Computed values

The recoil ejection of SiF from the surface of bare p(2×2) buckled-dimer (100) surface of silicon modified by adding 6.8 fluorine atoms per square nanometer (kick along the outward normal to the group SiF as a whole, which has 3 Si-Si bonds to the surface and whose Si lies 1.51 Å below the highest atom, 1.18 nm² cell at 0 K) was studied in PBEsol on r²SCAN geometries (remark: the same calculation in r2SCAN missed its lab check on differences between elements' cohesive energies), where its ΔE for removal of neutral SiF to infinity (all atoms frozen) equals 6.13 eV.